Computed values

We ran HSE03 on monoclinic AlB<sub>5</sub>As<sub>6</sub> in Pm and found that its calculated energy band gap is 1.02 eV.
We ran HSE06 on the rhombohedral InScNP(11-20) surface in R3m (7.5 Å slab) and found that its calculated energy band gap is 2.02 eV.